Zn2HgS3 (space group Imm2, #44), (100)-oriented surface, thickness t = 3.9 Å
functional: N12-SX
calculated band-gap energy: 3.2 eV